DFT results

* KBeF3 (potassium trifluoroberyllate) in P2_12_12_1: r2SCAN shifted to the HSE06 gap lowest photon energy with direct absorption coefficient α_dir ≥ 1 μm⁻¹ 9.72 eV, calculated energy difference ΔE (absorption onset minus band gap) 0.32 eV, lowest photon energy with direct absorption coefficient α_dir ≥ 10 μm⁻¹ 10.40 eV, α_direct at λ = 589 nm 0.00 per μm, ideal solar cell efficiency for a 0.5 μm thick absorber with direct absorption only 0.0 %